Calculated properties

| formula | method | result |
|---|---|---|
| H\|Si4\|CH3 at +0.5% strain with 17×10¹² electrons per cm² | r²SCAN | Stark shift ΔEg -47 meV |
| H\|Ge1Si1\|H at +0.4% strain with 16.5×10¹² holes per cm² | VASP (PBE, rigid bands) | Stark shift ΔEg 29 meV |
| H\|Si1Ge2\|Br at +1% strain with 12.5×10¹² holes per cm² | VASP (PBE, rigid bands) | Stark shift ΔEg -90 meV |
| Br\|Ge1Si1\|CH3 at +1.2% strain with 3.3×10¹² electrons per cm² | VASP (PBE, rigid bands) | Stark shift ΔEg 56 meV; gate voltage -0.0525 V; capacitance equivalent thickness 1.94 nm |
| Br/Si2/CN slab with +2% strain and electron doping of 25×10¹² cm⁻² | VASP (PBE, rigid bands) | Stark shift ΔEg 16 meV; gate voltage 1.85 V; capacitance equivalent thickness 1.41 nm |
| H\|Si2Ge1\|H with 20×10¹² holes per cm² | Our DFT code (LDA, charged gate) | Stark shift ΔEg -84 meV |